DFT results

r²SCAN on r²SCAN+rVV10 geometries gives an I atom (bonded to Ti; one of 2 alike) of intact adsorbed TiI4 on amorphous SiO2 bearing 4.1 OH groups per square nanometer (coverage 0.69 per nm²) (remark: one small patch, and a learned potential made the glass; the surface is metastable, as it has a lower form) a Bader charge of I (ground state) of -0.49 e, a Bader charge of I (with the core hole, counting its charge) of 0.09 e and an adsorbate's gain of Bader electrons with the core hole (which overstates the charge transfer) of 0.09. r²SCAN gives I in an interstitial position in scandium trialuminide (Al3Sc) (Pm-3m) (most stable site, I takes a site of Al and pushes that atom out, I next to 10 Al and 4 Sc, host Al displaced off the lattice sites) a Bader charge of I of -1.18 e and a Bader volume of I of 28.6 Å³.